First-principles data

According to r2SCAN molecular dynamics, the recoil ejection of Ti from the surface of (100) surface of TiN, bare before 11.2 N per nm² were replaced by O (Ti sitting 0.88 Å below the top atom, 5-fold coordinated to substrate O, one run after a 5.955 eV kick straight out along the normal, lateral cell area 0.71 nm², 0 K) has a restoring force on the titanium atom at t = 10.56 fs of 1.78 eV/Å, a restoring force on the titanium atom at t = 22.78 fs of 1.99 eV/Å, a restoring force on the titanium atom at t = 36.54 fs of 2.19 eV/Å, a restoring force on the titanium atom at t = 49.93 fs of 1.57 eV/Å, a restoring force on the titanium atom at t = 69.58 fs of 1.23 eV/Å and a restoring force on the titanium atom at t = 92.04 fs of 0.80 eV/Å.